hybrid DFT (HSE06) predicts that Se_S defect in a free-standing 1T-PtS₂ monolayer (remark: the defect holds the carrier little better than the perfect sheet does; such values missed their lab check) has a (+/0) CTL above the VBM of -0.32 eV, a (+/0) CTL below the CBM of 3.01 eV, an absolute (+1/0) transition level (vacuum level = 0) of -7.34 eV, a (0/−) CTL above the VBM of 2.94 eV, a (0/−) CTL below the CBM of -0.25 eV and an absolute (0/-1) transition level (vacuum level = 0) of -4.08 eV.
hybrid DFT (HSE06) predicts that Rh on Hf's site in HfZrO4 (Pc) (an ordered alloy, in its lowest form at each charge) (remark: not checked against measurements) has a (0/−) CTL above the VBM of 1.91 eV, a pressure coefficient of ε(0/-1) − E_V of 11 meV/GPa and a d[E_C − ε(0/-1)]/dP of 0 meV/GPa.
HSEsol gives the Sn_Zr defect in monoclinic O₂Zr (lowest-energy configuration for each charge state) (remark: not checked against measurements) a (0/2−) CTL above the VBM of 4.56 eV, a pressure coefficient of ε(0/-2) − E_V of 53 meV/GPa and a d[E_C − ε(0/-2)]/dP of -46 meV/GPa.
hybrid DFT (HSE06) predicts that the Auᵢ defect in tetragonal rutile O₂Sn (remark: a lower state may be missing; spin-orbit coupling matters here, and is left out; less sure for a partly filled d or f shell; a charge may not be stable; the carriers may be the host's own; the host's gap may be too narrow; this method missed its lab check) has a (4+/3+) CTL above the VBM of 0.03 eV and a (4+/3+) CTL below the CBM of 2.84 eV.
r2SCAN+rVV10 predicts that substitutional Fe–S vacancy complex, with Fe at the Mo site, in freestanding monolayer 2H-MoS₂ (remark: such values missed their lab check) has a (−/2−) CTL above the VBM of 2.43 eV, a (−/2−) CTL below the CBM of -0.67 eV and an absolute (-1/-2) transition level (vacuum level = 0) of -3.73 eV.
DD-r2SCAN predicts that O on N's site in BN (F-43m) (in its lowest form at each charge) (remark: not checked against measurements) has a (+/−) CTL above the VBM of 5.93 eV, a pressure coefficient of ε(+1/-1) − E_V of 13 meV/GPa and a d[E_C − ε(+1/-1)]/dP of -10 meV/GPa.
hybrid DFT (HSE06) predicts that the Se_O defect in m-HfO₂ (O site with Hf coordination number 3 and average bond distance 2.08 Å, supercell moment 1 μB for charge +3, 0 μB for charge +2) (remark: it has rearranged away from the named sites; one charge is never the lowest (negative U)) has a (3+/2+) CTL above the VBM of 1.24 eV and a (3+/2+) CTL below the CBM of 4.48 eV.
r2SCAN+rVV10 on r2SCAN geometries predicts that a single interstitial Ru atom in a-Ta₃N₅ (mean over the most stable site of each cell) (remark: not checked against measurements; a learned potential made the glass) has a (4+/3+) CTL above the VBM of 0.35 eV and a (3+/2+) CTL above the VBM of 0.66 eV.
DD-r2SCAN predicts that the Fe_Al defect in alpha-Al₂O₃ (R3̄c, no. 167) (lowest-energy configuration for each charge state) (remark: not checked against measurements) has a (0/−) CTL above the VBM of 5.45 eV, a pressure coefficient of ε(0/-1) − E_V of 16 meV/GPa and a d[E_C − ε(0/-1)]/dP of 34 meV/GPa.
dielectric-dependent range-separated hybrid r2SCAN predicts that a vacancy of Se beside a vacancy of Se across the layer in free-standing monolayer 2H-WSe2 (remark: such values missed their lab check) has a (0/−) CTL above the VBM of 1.90 eV, a (0/−) CTL below the CBM of 0.68 eV, an absolute (0/-1) transition level (vacuum level = 0) of -3.87 eV, a (−/2−) CTL above the VBM of 2.75 eV, a (−/2−) CTL below the CBM of -0.17 eV and an absolute (-1/-2) transition level (vacuum level = 0) of -3.02 eV.
DD-RSH-CAM gives the Cu_Y defect in cubic O₃Y₂ (at the 8a Wyckoff position with 6 O nearest neighbours, average distance 2.28 Å) (remark: less sure for a partly filled d or f shell; the host's gap may be too wide; this method missed its lab check) a (2+/−) CTL above the VBM of 1.87 eV, a (2+/−) CTL below the CBM of 5.21 eV, a (−/2−) CTL above the VBM of 5.50 eV and a (−/2−) CTL below the CBM of 1.58 eV.
PBEsol on r2SCAN geometries gives an extra gallium atom in CH₂-bridged organosilicate glass (SiCOH) with a CH₂ bridge fraction of 0.25 (mean over the most stable site of each cell) (remark: not checked against measurements; the glass is a bond-switching model; inside a band) a (3+/+) CTL above the VBM of -0.42 eV.
hybrid DFT (HSE06) predicts that interstitial As in zinc-blende GaP (F-43m) (remark: a lower state may be missing; a charge may not be stable; the guest may have taken a host atom's site; this method missed its lab check) has a (3+/+) CTL above the VBM of 0.10 eV and a (3+/+) CTL below the CBM of 2.16 eV.
G0W0@r2SCAN + r2SCAN relaxation energies predicts that Sb on Ta's site in ferroelectric LiTaO3 (R3c) (remark: the host's gap is unsure; not converged with the cell's size; not checked against measurements) has a (0/2−) CTL above the VBM of 4.70 eV.
r2SCAN with HSE06 band edges gives Ir on Ga's site in wurtzite GaN (P63mc) (remark: spin-orbit coupling matters here, and is left out; less sure for a partly filled d or f shell; the host's gap may be too narrow) a (2+/+) CTL above the VBM of 1.45 eV, a (2+/+) CTL below the CBM of 1.77 eV, a (+/0) CTL above the VBM of 2.03 eV, a (+/0) CTL below the CBM of 1.19 eV, a (0/−) CTL above the VBM of 2.64 eV and a (0/−) CTL below the CBM of 0.57 eV.
rev-vdW-DF2 predicts that substitutional OH at the S site in a freestanding GaS monolayer (remark: such values missed their lab check) has a (+/0) CTL above the VBM of 1.50 eV, a (+/0) CTL below the CBM of 0.92 eV, an absolute (+1/0) transition level (vacuum level = 0) of -4.94 eV, a (0/−) CTL above the VBM of 1.70 eV, a (0/−) CTL below the CBM of 0.73 eV and an absolute (0/-1) transition level (vacuum level = 0) of -4.74 eV.
DD-RSH-CAM gives the Be_Sc defect in scandium aluminum nitride ScAl₇N₈ (Cm, no. 8) (ordered phase of the alloy) (remark: a lower state may be missing; the carriers may be the host's own; a charge may not be stable; this method missed its lab check) a (+/0) CTL above the VBM of 0.26 eV and a (+/0) CTL below the CBM of 5.76 eV.
G0W0@r2SCAN + r2SCAN relaxation energies predicts that the H_C defect in 4H-CSi (at the 2a Wyckoff position with 4 Si nearest neighbours, average distance 1.89 Å) (remark: the host's gap may be too narrow; not converged with the cell's size; not checked against measurements) has a (+/0) CTL above the VBM of 2.16 eV and a (0/−) CTL above the VBM of 2.77 eV.
hybrid DFT (HSE06) gives P on Mo's site in 2H-MoSe2 (P63/mmc) (remark: a charge may not be stable; this method missed its lab check) a (+/0) CTL above the VBM of 0.00 eV, a (+/0) CTL below the CBM of 1.41 eV, a (0/−) CTL above the VBM of 0.46 eV and a (0/−) CTL below the CBM of 0.95 eV.
hybrid DFT (HSE06) predicts that the Ba_Ge defect in zinc-blende GeSi (remark: a charge may not be stable; not converged with the cell's size) has a (−/2−) CTL above the VBM of 0.83 eV and a (−/2−) CTL below the CBM of 0.26 eV.
hybrid DFT (HSE06) gives the Pᵢ defect in cristobalite-like GeSe₂ (I4̄2d, no. 122) (remark: a lower state may be missing; the host's gap may be too narrow; this method missed its lab check) a (+/0) CTL above the VBM of 0.86 eV, a (+/0) CTL below the CBM of 1.61 eV, a (0/−) CTL above the VBM of 1.13 eV and a (0/−) CTL below the CBM of 1.35 eV.
hybrid DFT (HSE06) predicts that the Ag_Cd defect in wurtzite CdS (P6₃mc, no. 186) (remark: less sure for a partly filled d or f shell; a lower state may be missing) has a (0/−) CTL above the VBM of 0.57 eV and a (0/−) CTL below the CBM of 1.66 eV. Experimentally, CdS (P63mc) has a defect level above the valence band of 260 meV (for Ag, acceptor).
dielectric-dependent range-separated hybrid r2SCAN predicts that the in-layer Mo interstitial in free-standing 2H Janus MoSSe monolayer (remark: the same atoms are lower as another defect; such values missed their lab check) has a (2+/+) CTL above the VBM of -0.46 eV, a (2+/+) CTL below the CBM of 3.05 eV, an absolute (+2/+1) transition level (vacuum level = 0) of -6.79 eV, a (+/0) CTL above the VBM of 0.60 eV, a (+/0) CTL below the CBM of 1.99 eV and an absolute (+1/0) transition level (vacuum level = 0) of -5.73 eV.
r2SCAN+rVV10 predicts that Na atom adsorbed on the surface of a freestanding 1T-SnS₂ monolayer (remark: a shallow level, mostly set by the cell's size; depends on the cell's size; such values missed their lab check) has a (+/0) CTL above the VBM of 1.57 eV, a (+/0) CTL below the CBM of 0.38 eV and an absolute (+1/0) transition level (vacuum level = 0) of -5.54 eV.